DFT results

crystal; symmetry; functional; result
RaCuScS3 (radium copper scandium sulfide); Cmcm, No. 63; r2SCAN shifted to the HSE06 gap; "index of refraction for a-polarized light (589 nm) 2.79; real part of the refractive index for E ∥ b at 589 nm 2.62; refractive index at 589 nm for light polarized along c 2.83"
Cu8Al2Ge (copper aluminum germanide); C2/m, No. 12; r²SCAN; "ωp 7.02 eV; RMS Fermi velocity 9.46 ×10⁵ m/s; ρ0 × λ 9.88 ×10⁻¹⁶ Ω m²; plasma frequency along the direction where it is lowest 6.81 eV; ωp,max 7.21 eV; ρ0λ along the best axis 9.59 ×10⁻¹⁶ Ω m²"
Sc2Mn4Ga3C3 (scandium manganese gallium carbide); C2/c, No. 15; r²SCAN; "3d-projected local density of states at the Fermi level per eV per scandium atom 0.39; 3d-projected local density of states at the Fermi level per eV per manganese atom 0.55; 4s-projected local density of states at the Fermi level per eV per gallium atom 0.014; 4p-projected local density of states at the Fermi level per eV per gallium atom 0.14; 2p-projected local density of states at the Fermi level per eV per carbon atom 0.096"
Al2SnO5 (aluminum tin oxide); Cmcm, No. 63; r2SCAN shifted to the HSE06 gap; "index of refraction for a-polarized light (589 nm) 1.75; real part of the refractive index for E ∥ b at 589 nm 1.76; refractive index at 589 nm for light polarized along c 1.82"
Ca2AuSb (calcium gold antimonide); Amm2, No. 38; HSE; computed band gap 0.0 eV
tribarium tungstate (Ba3WO6); C2/m, No. 12; r²SCAN; "m*_DOS (electrons) 0.87 m_e; effective density of states in the conduction band at 300 K 2e+19 cm⁻³; energy separation between the two lowest conduction bands 0.84 eV; effective mass of holes 2.0 m_e; DOS effective mass m*_DOS (holes) 2.0 m_e; effective density of states for holes at T = 300 K 7.2e+19 cm⁻³"
Ti4AlSi7 (titanium aluminum silicide); I-4m2, No. 119; r²SCAN; "3d-projected local density of states at the Fermi level per eV per titanium atom 0.60; 3p-projected local density of states at the Fermi level per eV per aluminum atom 0.055; 3p-projected local density of states at the Fermi level per eV per silicon atom 0.084"
Rb2NiO2 (rubidium nickel oxide); I4/mmm, No. 139; r2SCAN+U; largest on-site spin moment (sphere-integrated) 1.35 μB